| formula | space group | method | result | experiment |
|---|---|---|---|---|
| AsFe4Ge3 | Pm | DFT (r2SCAN) | density ρ 7.78 g/cc; energy above the convex hull of competing phases 95 meV per atom; crystal binding energy relative to isolated atoms 4.12 eV/atom; density of states at the Fermi level 0.49 per eV per atom | - |
| N4Sc4Zr | I4/m | DFT (PBEsol) | density ρ 4.77 g/cc; energy above the convex hull of competing phases 34 meV per atom; density of states at the Fermi level 0.27 per eV per atom | - |
| Cu6MnS8Ta | F-43m | DFT (r2SCAN) | density ρ 4.48 g/cc; energy above the convex hull of competing phases 20 meV per atom; crystal binding energy relative to isolated atoms 4.23 eV/atom | - |
| SnTa2Se4 | Imm2 | DFT (r2SCAN) | density ρ 7.89 g/cc; energy above the convex hull of competing phases 58 meV per atom; crystal binding energy relative to isolated atoms 4.94 eV/atom; density of states at the Fermi level 0.36 per eV per atom | - |
| InOSc2 | Cmcm | DFT (r2SCAN) | density ρ 5.23 g/cc; energy above the convex hull of competing phases 31 meV per atom; density of states at the Fermi level 0.41 per eV per atom | - |
| Al4Mn3O12Y | Im-3 | r2SCAN+U | density ρ 4.98 g/cc; energy above the convex hull of competing phases 3 meV per atom | - |
| Cd2P3SbSn2 | C2 | DFT (r2SCAN) | density ρ 5.09 g/cc; energy above the convex hull of competing phases 27 meV per atom; crystal binding energy relative to isolated atoms 2.79 eV/atom | - |
| RbSb | P212121 | DFT (r2SCAN) | density ρ 3.96 g/cc; energy above the convex hull of competing phases -38 meV per atom; crystal binding energy relative to isolated atoms 2.22 eV/atom | density 4.08 g/cm³ (X-ray) |
| Rh12Si7U2 | P-3 | DFT (r2SCAN) | density ρ 10.14 g/cc; energy above the convex hull of competing phases 7 meV per atom; crystal binding energy relative to isolated atoms 6.10 eV/atom; density of states at the Fermi level 0.31 per eV per atom | - |
| AuCdRb2 | R3m | vdW-DF3-opt2 | density ρ 4.46 g/cc; energy above the convex hull of competing phases 11 meV per atom; density of states at the Fermi level 0.57 per eV per atom | - |
| Au2Ca | Imma | r2SCAN+rVV10 | density ρ 10.96 g/cc; energy above the convex hull of competing phases -21 meV per atom; crystal binding energy relative to isolated atoms 4.00 eV/atom; density of states at the Fermi level 0.30 per eV per atom | - |
| In4S8Sb | Cm | DFT (PBEsol) | density ρ 4.34 g/cc; density of states at the Fermi level 0.35 per eV per atom | - |
| MgB2O4 | P21/c | DFT (r2SCAN) | density ρ 3.29 g/cc; energy above the convex hull of competing phases 45 meV per atom; crystal binding energy relative to isolated atoms 6.32 eV/atom | - |
| galena (lead sulphide) | - | DFT (r2SCAN) | density ρ 7.45 g/cc; energy above the convex hull of competing phases -367 meV per atom; crystal binding energy relative to isolated atoms 3.55 eV/atom | density 7.57 g/cm³ (galena, 295.55 K, natural galena), cohesive energy 135.9 kcal/mol, or 2.947 eV per atom (NaCl type) |
| ZrMnIr | Imma | DFT (r2SCAN) | density ρ 11.49 g/cc; energy above the convex hull of competing phases -38 meV per atom; crystal binding energy relative to isolated atoms 6.05 eV/atom; density of states at the Fermi level 0.63 per eV per atom | - |
| DyNaS2 | R-3m | rev-vdW-DF2 | density ρ 4.64 g/cc; energy above the convex hull of competing phases -118 meV per atom | - |
| In2SnS | I-42d | DFT (r2SCAN) | density ρ 5.08 g/cc; energy above the convex hull of competing phases 65 meV per atom; crystal binding energy relative to isolated atoms 3.06 eV/atom | - |
| AlMgSn | I4/mmm | DFT (r2SCAN) | density ρ 4.28 g/cc; energy above the convex hull of competing phases 163 meV per atom; crystal binding energy relative to isolated atoms 2.82 eV/atom; density of states at the Fermi level 0.36 per eV per atom | - |
| Ca2HfO4 | C2/m | DFT (r2SCAN) | density ρ 4.91 g/cc; energy above the convex hull of competing phases 168 meV per atom; crystal binding energy relative to isolated atoms 6.49 eV/atom | - |
| Al3La2Sc | R-3m | DFT (r2SCAN) | density ρ 4.58 g/cc; energy above the convex hull of competing phases 7 meV per atom; density of states at the Fermi level 0.46 per eV per atom | - |
| Ge2Ni3Zr | Pnma | DFT (r2SCAN) | density ρ 8.16 g/cc; energy above the convex hull of competing phases 131 meV per atom; crystal binding energy relative to isolated atoms 5.00 eV/atom; density of states at the Fermi level 0.49 per eV per atom | - |
| N6Ta3Zr | P21/m | DFT (r2SCAN) | density ρ 10.88 g/cc; energy above the convex hull of competing phases 27 meV per atom; crystal binding energy relative to isolated atoms 7.21 eV/atom; density of states at the Fermi level 0.17 per eV per atom | - |
| monoclinic zinc tungsten oxide | - | r2SCAN+rVV10 | density ρ 7.98 g/cc; energy above the convex hull of competing phases -75 meV per atom; crystal binding energy relative to isolated atoms 5.74 eV/atom | density 7.872 g/cm³ (sanmartinite, X-ray density) |
| ScPtAl | P63/mmc | DFT (r2SCAN) | density ρ 8.65 g/cc; energy above the convex hull of competing phases 73 meV per atom; crystal binding energy relative to isolated atoms 5.59 eV/atom; density of states at the Fermi level 0.39 per eV per atom | - |